Q: What does transition-state theory on r2SCAN+rVV10 give for the reaction Zr-O + H2O → Zr-OH + H-O of one molecule with one Zr-O bond in ZrSiO4 (amorphous) (for one 2.07 Å Zr–O bond chosen for its low-energy transition state, attacked Zr coordinated by 5 O, leaving O by 3 Zr, Zr–O–Zr angles 99° and 155° to that bond) (remark: not checked against measurements; a learned potential made the glass; other bonds change too; the attacked bond doesn't fully break; no tunnelling or back reaction)?
A: The log10(A/s⁻¹) at 25 °C (ZPE term included in A) is 15.0, the log10(A/s⁻¹) at 400 °C (ZPE term included in A) is 14.0 and the log10(A/s⁻¹) at 900 °C (ZPE term included in A) is 13.7.

Q: What does B3LYP-D4/C-PCM give for the third transition state in the aqueous cleavage of the Si-Ge bond of Si(GeH3)(OH)2-GeH3 (a cluster model of SiGe) by HO2⁻ (keeping its O-O bond) (3 further explicit waters, etchant at 1 mol/L, associative path; at this point: H transfer)?
A: The silicon–germanium separation along the bond to the leaving group is 4.086 angstrom and the magnitude of the imaginary wavenumber is 1391 cm⁻¹.

Q: What does ωB97M-V//PBE0-D3(BJ) give for the gas-phase reaction SH2 → S + H2 (remark: not checked against measurements)?
A: The enthalpy of reaction at 298 K is 308.5 kJ/mol, the ΔG_rxn at 298 K and 1 bar is 281 kJ/mol, the ΔG_rxn at 500 K and 1 bar is 261 kJ/mol and the ΔG_rxn at 700 K and 1 bar is 241 kJ/mol.

Q: What does ωB97X-D3(BJ) give for gaseous TeO2Br2 (name: dibromodioxotellurium)?
A: The zero point energy (ZPE) is 0.204 eV, the ω_min (harmonic) is 87 cm⁻¹ and the maximum harmonic wavenumber ν̃_max is 938 cm⁻¹.

Task: estimate the HSE06 result for a vacancy of Ga next to interstitial H in zinc-blende GaAs in F-43m (charge 0, spin 1, about Cs symmetry, nucleus: As with 3 Ga at 2.44 to 2.46 Å, with the most spin, mean of 2 alike) (remark: the ground state is unsure; the isotropic part lacks core polarization; in a test radical the isotropic part was over 25% off the all-electron value).
Answer: ⁷⁵As isotropic hfcc 157 MHz and b(⁷⁵As) (anisotropic hf term, A∥ = a + 2b) 74.8 MHz

Q: What does optB88-vdW//r2SCAN+rVV10 give for Mo(C6H6)2 adsorbed on a full inhibitor layer of bis(dimethylamino)dimethylsilane (bound by SiMe2(NMe2)2 → SiC4H12N* + C2H6N*; 1.1 per nm²), less one molecule per cell, on bare TiN(100) (1.78 nm² cell) (remark: not checked against measurements; a structure isn't fully relaxed; its electronic state is in doubt)?
A: The non-dissociative adsorption energy (negative if bound) is -1.02 eV.

Q: What does LDA give for polar orthorhombic (Pca21) Hf0.5Zr0.5O2 ((001) film at +2% biaxial strain, one quasi-random Hf16Zr16O64 cell, uniform polarization reversal with oxygen crossing the cation planes, through Pbcm) (remark: the same calculation in r2SCAN+rVV10 missed its lab check; real films switch at far lower fields)?
A: The intrinsic coercive field for forward switching, from the steepest slope of the energy path is 15.1 MV/cm and the intrinsic Ec from the steepest slope of the path (backward) is 15.2 MV/cm.

Q: What does DLPNO-CCSD(T)/CBS//B3LYP-D4 plus ωB97M-V/SMD solvation give for OH⁻-induced splitting of Al(OH)2(H2O)-NHAl(OH)2(H2O) (AlN model cluster) at its Al–N bond under aqueous conditions (microsolvated by 3 additional H2O, c(etchant) = 1 mol/L, bond hydrolysis) (remark: this method missed its lab check; the metal has fewer neighbors than in many solids, so may react far more easily than its film; the metal may hold too few waters; ωB97M-V's barriers on metals are below measured ones; forms with a further bridge, which can be much lower, were left out)?
A: The maximum Gibbs energy rise from the reactants or any minimum to a later transition state at 25 °C is 53.8 kJ/mol and the base-10 logarithm of the per-bond Eyring rate in s⁻¹ at 25 °C and an etchant concentration of 1 mol L⁻¹ is 3.4.

Q: What does harmonic transition-state theory on rev-vdW-DF2 give for RuH2(PF3)2(ads) → RuH2(PF3)(ads) + PF3(ads) on RuAl(100) with Al termination (remark: this method missed its lab check on barriers; an adsorbate has partly split)?
A: The log10(k_rev/s⁻¹) at 300 °C, per site at unit coverages is -0.3.

Q: What does LDA give for tetragonal (P42/nmc) Hf0.5Zr0.5O2 co-doped with Y on 12.5% and Ge on 6.25% of the cation sites, with compensating vacancies on 3.12% of the O sites (σ = 0, single SQS configuration, Hf13Zr13Y4Ge2O62) (remark: the same calculation in r2SCAN+rVV10 missed its lab check)?
A: The mean static relative permittivity at constant strain is 32.3, the smallest principal component of the clamped static dielectric tensor is 28.8, the middle principal static relative permittivity at fixed strain is 32.1 and the largest principal static εr at constant strain is 35.9.

Q: What does r2SCAN+rVV10 give for the band of the bend of GeH bonded to two Ge and Si (mixed with the bend of GeH bonded to Ge and two Si; 2 modes per cell) on H-passivated Si0.5Ge0.5(100)-2×1 surface with one H atom per dimer atom (in-plane cell area of 1.2 nm²) (remark: one random arrangement of the alloy)?
A: The relative contribution of the named vibration to the band is 56 %.

Q: What does rev-vdW-DF2 give for an ordered monolayer of the thiol C4H10S (R-SH → RS* + ½ H2, R = butyl) on pristine (110) facet of Ta (molecules packed at 5.21 per nm², 2 to a cell) (remark: this kind of calculation missed its lab check)?
A: The SAM thickness (uncoated surface's top atom to molecules' top atom, H atoms excluded) is 6.4 angstrom.

Q: What does PBEsol give for Tm-doped m-HfO2 (P21/c), 12.5 cat% Tm, with 3.12% compensating O vacancies (σ = 0, single SQS configuration, Hf28Tm4O62)?
A: The mean static relative permittivity at constant strain is 17.8, the smallest principal component of the clamped static dielectric tensor is 15.4, the middle principal static relative permittivity at fixed strain is 18.2 and the largest principal static εr at constant strain is 19.9.

Task: estimate the HSE06//r2SCAN+rVV10 result for a rearranged form of hydroxylated hexagonal La2O3(0001), with OH, after adsorbing 5.0 HF per nm² (1.20 nm² cell) (remark: a rebuilt layer, which a real surface needn't reach).
Answer: vacuum-referenced VBM of the slab's upper half -6.50 eV and local LUMO energy in the slab's upper half (vacuum level as zero) -0.97 eV

Q: What does r2SCAN molecular dynamics give for the recoil ejection of SiF from the surface of β-Si3N4(0001) with 6.0 F and 6.0 NH per nm² (kick 25° from the outward normal at a random open azimuth to the group SiF as a whole, which has 3 Si-N bonds to the surface and whose Si lies 1.28 Å below the highest atom, 1.50 nm² cell at 0 K, one trajectory after a recoil of 21.89 eV)?
A: The spin magnetic moment within the atom-centered spheres of the SiF at 69.57 fs into the trajectory is 0.00 Bohr magnetons, the spin magnetic moment within the atom-centered spheres of the SiF at 92.06 fs into the trajectory is 0.06 Bohr magnetons and the spin magnetic moment within the atom-centered spheres of the SiF at 125.03 fs into the trajectory is 0.28 Bohr magnetons.

Q: What does RPBE on rescaled r2SCAN geometries give for one oxygen atom captured by a single vacancy in hafnium (Hf) in No. 194 (O neighboring 5 Hf, incl. vacancy formation, μ_O from H2O with H2 as product) (remark: not checked against measurements; a site further from the vacancy may bind it more)?
A: The dissolution energy neglecting zero-point vibrations is -0.51 eV and the E_sol incl. r2SCAN ZPE is -0.72 eV.

Q: What does ωB97M-V//r2SCAN+rVV10 give for gaseous AlF2Cl (remark: only r2SCAN+rVV10 has a lab check's verdict)?
A: The dimerisation energy per dimer, negative if bound is -2.08 eV.

Q: What does PBE0-D3(BJ) give for the gas-phase reaction Ti(NMe2)3(OEt) → TiH(NMe2)3 + MeCHO (remark: not checked against measurements; the saddle lies below the separated products)?
A: The enthalpy of activation, ΔH‡, at T = 298 K for one step is 224.7 kJ/mol and the entropy of activation at 298 K and 1 bar (one step) is -13 J/(mol K).

Task: estimate the rev-vdW-DF2 result for SiFI3(ads) → SiI3(ads) + F(ads) on Ni-terminated δ-Ni2Si(100) (axes b < a < c) (remark: this method missed its lab check; only an estimate, as no saddle converged; further bonds break past the saddle).
Answer: barrier height from the adsorbed reactant to the transition state 0.43 eV and transition-state energy relative to the gas-phase reactant -1.37 eV

Task: estimate the one-shot HSE06 on r2SCAN+rVV10 orbitals and geometries result for a free-standing (101) film of 6 cation layers cut from tetragonal (P42/nmc) HfO2 (indexed on a 3.6 × 3.6 × 5.2 Å cell, bare, doped with 1 Ca for Hf and 1 O vacancy per 45 Å² cell, dopants in the second cation layer) (remark: the same calculation in r2SCAN+rVV10 missed its lab check; the doped film is only metastable; the doped film is only metastable with the dopants in the middle).
Answer: segregation energy from the film's middle (negative if favorable) -0.836 eV per Ca

Q: What does transition-state theory on r2SCAN+rVV10 give for tetrakis(dimethylamido)hafnium adsorbed on a full inhibitor layer of 2,2,6,6-tetramethyl-3,5-heptanedione (enol) (bound by Hthd + OH* → C11H19O2* + H2O; 1.4 per nm²), less one molecule per cell, on amorphous SiO2 with 4.1 OH per 100 Å² of surface (A = 1.45 nm² per cell) (remark: not checked against measurements; one patch of a glass that a learned potential made; the slab has a lower form; with estimated vibrations)?
A: The Arrhenius desorption activation energy of the intact molecule at 250 °C is 1.07 eV, the log10 of the pre-exponential factor for molecular desorption in s⁻¹ at 250 °C is 22.3, the log10 of the rate constant for non-dissociative desorption in s⁻¹ at 150 °C is 9.5 and the log10 of the rate constant for non-dissociative desorption in s⁻¹ at 250 °C is 12.0.

Q: What does r2SCAN+rVV10 give for single Al atom on unsupported 1H-phase MoSe2 monolayer with a pore left by removing one Mo and its full shell of six Se (in its adsorbed configuration) (remark: this method missed its lab check)?
A: The absolute out-of-plane displacement from the sheet mid-plane is 0.00 angstrom.

Q: What does a collision-limit estimate on ωB97M(2)//PBE0-D3(BJ) give for the gas-phase reaction PPh3 → PPh2 + Ph (remark: not checked against measurements)?
A: The log10(k∞,max/s⁻¹) at 200 °C is -18.1, the log10(k∞,max/s⁻¹) at 300 °C is -11.3 and the log10(k∞,max/s⁻¹) at 400 °C is -6.5.

Task: estimate the transition-state theory on rev-vdW-DF2//r2SCAN+rVV10 result for the reaction Mo(MeCp)(CO)2(NO) → Mo(MeCp)(CO)(NO)* + CO (Mo(MeCp)(CO)2(NO) = dicarbonyl(methylcyclopentadienyl)(nitrosyl)molybdenum) on AlN(0001) slab in which three of every four top aluminum atoms carry NH2 and the fourth carries NH3 (1.00 nm² slab cell, gas phase at 10 Pa) (remark: not checked against measurements; the polar slab has an unscreened field).
Answer: Arrhenius activation energy for desorption of the gaseous product at 250 °C 0.09 eV and base-10 logarithm of the product desorption rate constant in s⁻¹ at 250 °C 12.7

Task: estimate the r2SCAN+rVV10 result for the reaction O-H* + ZnEt2 → O-ZnEt* + C2H6 (ZnEt2 = diethylzinc) on amorphous Al2O3 with 7.2 OH per 100 Å² of surface (A = 1.11 nm² per cell) (remark: one patch of a glass that a learned potential made; the slab has a lower form).
Answer: Zn–O bond length of the newly formed bond in the product 1.96 angstrom

Task: estimate the r2SCAN result for copper (Cu) in No. 225 (stretched along [100], otherwise unconstrained).
Answer: length of the most stretched Cu–Cu bond at 0% tensile strain 2.527 angstrom, length of the most stretched Cu–Cu bond at 1% tensile strain 2.534 angstrom, length of the most stretched Cu–Cu bond at 2.5% tensile strain 2.546 angstrom, length of the most stretched Cu–Cu bond at 5% tensile strain 2.568 angstrom and length of the most stretched Cu–Cu bond at 7.5% tensile strain 2.592 angstrom

Task: estimate the r2SCAN+rVV10 result for a shorted MIM capacitor with a wurtzite Al0.67Sc0.33N(0001) dielectric and Al(111) electrodes (single-domain film of 12 cation layers, minority cations ordered in zigzag chains, sharp interfaces, fcc Al electrodes strained to the film lattice) (remark: not checked against measurements; an electrode reconstructed).
Answer: out-of-plane electric field in the film (negative when opposite to the polarization) 0.8 MV/cm

Task: estimate the ωB97M-V//ωB97X-D3(BJ) result for the gas-phase dissociative electron attachment e⁻ + Nb(NMe2)2 → Nb(NMe2)⁻ + NMe2 (remark: not checked against measurements).
Answer: 0 K thermochemical threshold energy 2.94 eV

Q: What does PBEsol ΔSCF on r2SCAN+rVV10 geometries give for a surface Si atom (bonded to 4 Ni and Si, and to Si of the adsorbate; 0.1 Å above the adsorbate-free surface's top heavy atom) beside intact adsorbed SiH2Cl2 on pristine (010) facet of Pnma NiSi (smallest lattice constant b) (θ = 0.89 nm⁻²) (remark: its lab check passed, but had no case like this; the thin slab distorts; the surface is metastable, as it has a lower form; at best metastable, as a reacted form is lower)?
A: The EB(Si 2p3/2) (EF = 0, calibrated to one experimental line) is 99.40 eV and the silicon 2p3/2 core-electron binding energy shift (ΔCEBE) from the same level in the substrate is -0.37 eV.

Task: estimate the PBE0-D3(BJ) result for gaseous SbH2(NHMe).
Answer: shortest center-to-ligand Sb-H distance 1.713 angstrom, largest Sb-H separation between central Sb and a ligand H 1.728 angstrom, Sb-N internuclear separation (center-ligand) 2.027 angstrom, IAO charge on the central Sb 0.58 e and net atomic charge of the central antimony atom by Bader partitioning 1.20 e

Task: estimate the RPBE + defect scattering theory result for Si vacancy in NiSi2 in Fm-3m (remark: not checked against measurements; the real crystal may never be dilute in its defects).
Answer: Δρ0/c in the dilute limit 11.7 μΩ cm per at.%

Q: What does ωB97M-V//PBE0-D3(BJ) give for the gas-phase reaction CH3CH(CH3)NCH2 → CH3CHCH2 + CH2NH (remark: not checked against measurements)?
A: The enthalpy of reaction at 298 K is 91.8 kJ/mol.